| formula | symmetry | system | functional | theoretical bandgap [eV] |
|---|---|---|---|---|
| Ti4AgAl5 | P4/mmm | (110) surface plane, 8.0 Å thick | HSE | 0.00 |
| Y6In3O2 | I4/mmm | - | HSE | 0.00 |
| CdZnSeTe | Cc | (010) surface plane, 8.6 Å thick | HSE | 2.41 |
| Fe6Ga | R-3m | (10-11) surface, 10.2 Å film | r²SCAN | 0.00 |